First-principles data

DFT (PBE) predicts that a neutral vacancy on the tin sublattice in hexagonal TaSnS2 (#194) (32-atom supercell) has a density of states within about 0.4 eV of the Fermi level of 0.367 states/eV per atom.